Simulation summary

barium iron hydride (BaFeH8) (space group P-4)
functional: r2SCAN
energy of formation: -0.1 eV/atom

lithium magnesium vanadium oxide (LiMgVO4) (space group Cmcm)
functional: r2SCAN+rVV10
density: 3.27 g/cm³
energy above competing phases: -5 meV/atom
cohesive energy: 5.59 eV/atom